Computed values

Task: estimate the HSE06 result for ScRbGeCl6 (P312, No. 149) (ε_biax = -0.75% in the (10-10) plane).
Answer: calculated band gap 4.44 eV

In experiments on unstrained SiO2 (phase not stated), the band gap is 9.0 eV (300 K).
Task: estimate the DD-r2SCANH result for low cristobalite (silica) (ε_biax = +2% in the (110) plane).
Answer: calculated band gap 10.49 eV

Task: estimate the PBEsol result for Sn5S2Te3 (Cm, No. 8) (ε_biax = +2% in the (001) plane).
Answer: volume 28.4 Å³/atom

Task: estimate the PBEsol result for TiSi3C4 (P3m1) (remark: without LO-TO splitting).
Answer: highest zone-center phonon frequency 856 cm-1